At the r²SCAN with HSE06's shift level, amorphous gallium-tellurium-sulfur (10 at.% Ga, 55 at.% Te and 35 at.% S) (remark: a learned potential made the glass) shows a n (λ = 1550 nm) of 4.046.
According to r²SCAN with HSE06's shift, amorphous phosphorus-selenium-sulfur (13 at.% P, 24 at.% Se and 63 at.% S) (remark: a learned potential made the glass) has a n (λ = 1550 nm) of 2.238.
According to r²SCAN with HSE06's shift, amorphous germanium-selenium (18 at.% Ge and 82 at.% Se) (remark: a learned potential made the glass) has a n (λ = 1550 nm) of 2.509.
According to r²SCAN with HSE06's shift, amorphous SbTe (remark: a learned potential made the glass) has a n (λ = 1550 nm) of 5.247.